When TaOBr2I in C2/m, #12 is calculated with DFT (PBEsol) (remark: doubtful: it includes the strain energy of another functional's geometry), the heat of formation is -1.60 eV atom⁻¹.
When Sr2Mg2Pd2Sn3Ge in C2 is calculated with DFT (PBEsol), the heat of formation is -0.60 eV atom⁻¹.
We ran DFT (PBEsol) on WAlSe2S2 in Cmmm, #65 and found that its heat of formation is -0.48 eV atom⁻¹.
We ran PET-OMAD-S (machine-learned potential) on Cu2CaGeTe4 in I-42m, #121 and found that its heat of formation is -0.33 eV atom⁻¹.
When Zr2Si3C4Ge in I-4m2, #119 is calculated with DFT (PBEsol), the heat of formation is 0.11 eV atom⁻¹.
We ran r2SCAN+rVV10 on Y3ScAs3S in Amm2, #38 (remark: doubtful: it includes the strain energy of another functional's geometry) and found that its heat of formation is -1.94 eV atom⁻¹.
When BeZn3Se3Te in Pmm2, #25 is calculated with r2SCAN+rVV10 (remark: doubtful: it includes the strain energy of another functional's geometry), the heat of formation is -0.73 eV atom⁻¹.
We ran r2SCAN-L on Y3Pt2Zn in P4/mmm, #123 and found that its heat of formation is -0.96 eV atom⁻¹.
When ordered In0.4Al0.6As in I-4m2, #119 is calculated with TM, the heat of formation is -0.30 eV atom⁻¹.
We ran DFT (PBEsol) on Cs4TlF5 in I4, #79 and found that its heat of formation is -2.46 eV atom⁻¹.
We ran HSE06 hybrid DFT on K2TiCl2I4 in C2/m, #12 and found that its heat of formation is -1.50 eV atom⁻¹.
When ordered Al0.5Ga1.5S3 in P1, #1 is calculated with PET-OMAD-S (machine-learned potential), the heat of formation is -0.78 eV atom⁻¹.
We ran r2SCAN meta-GGA on Ba4PIBr4 in Cm and found that its heat of formation is -2.26 eV atom⁻¹.
We ran DFT (PBEsol) on YZrF6 in Fm-3m, #225 and found that its heat of formation is -3.67 eV atom⁻¹.
We ran DFT-LDA on monoclinic VBiO4 in C2/c (remark: doubtful: it includes the strain energy of another functional's geometry) and found that its heat of formation is -2.30 eV atom⁻¹.
When HfTaGaC in P-3m1 is calculated with DFT (PBEsol), the heat of formation is -0.70 eV atom⁻¹.
When RbKMg2Sb2 in P4mm, #99 is calculated with MACE-MPA-0 (machine-learned potential), the heat of formation is -0.58 eV atom⁻¹.
We ran AM05 on Nb6Mo2WPt3 in Immm, #71 (remark: doubtful: it includes the strain energy of another functional's geometry) and found that its heat of formation is -0.17 eV atom⁻¹.
When BaS2O6 in R3 is calculated with SevenNet-0+D3(BJ) (machine-learned potential), the heat of formation is -1.86 eV atom⁻¹.
We ran WC on Sn2HfGeN4 in Cm, #8 (remark: doubtful: it includes the strain energy of another functional's geometry) and found that its heat of formation is -0.38 eV atom⁻¹.
We ran r2SCAN-L on ordered Hf0.5Ti0.5Sn in P4/mmm, #123 and found that its heat of formation is -0.15 eV atom⁻¹.
When Y5Ag in P4/mmm, #123 is calculated with SevenNet-0 (machine-learned potential), the heat of formation is -0.13 eV atom⁻¹.
When MgCd2SSe2 in P3m1, #156 is calculated with DFT-LDA, the heat of formation is -0.79 eV atom⁻¹.
We ran r2SCAN+D4 on BSe in R-3m and found that its heat of formation is -0.23 eV atom⁻¹.
We ran HSE06 hybrid DFT on ZrPtAl in P63/mmc, #194 and found that its heat of formation is -1.09 eV atom⁻¹.
We ran DFT (PBEsol) on HfZr3Mo6Cr2 in R3m, #160 and found that its heat of formation is -0.10 eV atom⁻¹.
When Mo4Ir3Rh in I4/mmm is calculated with revTPSS (remark: doubtful: it includes the strain energy of another functional's geometry), the heat of formation is -0.28 eV atom⁻¹.
We ran HSE06 hybrid DFT on stannite Ag2CdGeSe4 (remark: doubtful: it includes the strain energy of another functional's geometry) and found that its heat of formation is -0.41 eV atom⁻¹.
When Fr2AsP2 in Fmmm is calculated with HSE06 hybrid DFT, the heat of formation is -0.44 eV atom⁻¹.
When TiAgAu in I4mm, #107 is calculated with rev-vdW-DF2 (remark: doubtful: it includes the strain energy of another functional's geometry), the heat of formation is -0.24 eV atom⁻¹.
We ran MACE-MPA-0 (machine-learned potential) on Pb3Si5 in Cm, #8 and found that its heat of formation is 0.33 eV atom⁻¹.
In the lab, As2Se3 (phase not stated) shows a formation enthalpy of -103 kJ/mol (single crystal, 298.15 K, uncertainty 21 kJ/mol, direct synthesis calorimetry). When As2Se3 (arsenic(III) selenide) in P-3m1, #164 is calculated with rev-vdW-DF2, the heat of formation is -0.12 eV atom⁻¹.